r2SCAN+U run on monoclinic Ca1 Mn5 O24 Sr7 Ti3 (space group No. 8) finished: energy above hull = 27 meV/atom, density = 5.37 g/cm³
r2SCAN+U+rVV10 run on TlMnCrI6 (space group P312) finished: calculated least direct gap = 0.83 eV, calculated band gap with spin-orbit coupling = 0.45 eV
r2SCAN + spin-orbit coupling run on LaCoSeO6 (space group P312) finished: valence spin splitting = 56 meV, conduction spin splitting = 25 meV
DFT (r2SCAN) run on hexagonal Ag1 Sn1 Sr1 (space group No. 187) finished: calculated band gap with spin-orbit coupling = 0.00 eV
DFT (r2SCAN) run on Ni2CoAl (space group F-43m) finished: absorption of a small sphere in water (400 to 700 nm) = 21 μm²/μm³, absorption of a small sphere in water (700 to 1350 nm) = 5.7 μm²/μm³
DFT (r2SCAN) run on Ag2Ga5Al4 (space group C2/m) finished: states at the Fermi level = 0.33 per eV per atom
DFT (r2SCAN) run on tetragonal In2 Pd5 Ti1 (space group No. 139) finished: reflectance (450 nm) = 63 %, reflectance (550 nm) = 68 %, reflectance (633 nm) = 63 %, reflectance (650 nm) = 62 %
hybrid DFT (HSE06) run on monoclinic Be2 H1 P1 (space group No. 6) finished: calculated band gap = 3.1 eV
DFT (r2SCAN) run on tetragonal F5 Pd1 Rb3 (space group No. 127) finished: volume = 20 Å³ per atom
r2SCAN+rVV10 run on monoclinic La1 Se6 Tl3 Tm2 (space group No. 12) finished: hole mass (normal to the ab plane) = 0.18 m_e, hole mass (along b) = 0.48 m_e, hole mass (along a) = 0.48 m_e
DFT (r2SCAN) run on L12 TiRh3 finished: elastic constant (C11) = 380 GPa, elastic constant (C12) = 189 GPa, elastic constant (C44) = 180 GPa
r2SCAN shifted to the HSE06 gap run on monoclinic K2 O21 V8 (space group No. 12) finished: calculated onset above band gap = 0.30 eV, onset of direct absorption at 10 per μm = 3.10 eV, direct absorption at 589 nm = 0.00 per μm, efficiency of an ideal solar cell 0.5 μm thick by direct absorption = 7.6 %
r2SCAN+U+rVV10 run on rhombohedral Ag1 Cr1 I6 Tl2 (space group No. 146) finished: mean Bader basin volume (Tl) = 32.6 Å³, mean Bader basin volume (Ag) = 24.5 Å³, mean Bader basin volume (Cr) = 11.8 Å³, mean Bader basin volume (I) = 42.8 Å³
DFT (r2SCAN) run on LiVTe2 (space group C2/m) finished: reflectance (450 nm) = 34 %, reflectance (550 nm) = 35 %, reflectance (633 nm) = 31 %, reflectance (650 nm) = 31 %
DFT (r2SCAN) run on Sc4CPS2 (space group P2/m) finished: unscreened plasma energy of free electrons = 3.86 eV, least unscreened plasma energy over polarisations = 3.60 eV, lowest plasmon = 1.20 eV, width of clear window above plasmon = 0.32 eV, sunlight absorbed by an opaque piece = 62 %, daylight through a 10 nm film = 40 %
DFT (r2SCAN) run on cubic Co1 Nb1 Ni4 (space group No. 216) finished: interband ε2 (0.5 eV) = 129, interband ε2 (0.75 eV) = 110, interband ε2 (1 eV) = 67, interband ε2 (1.25 eV) = 42, interband ε2 (1.5 eV) = 43, interband ε2 (2 eV) = 25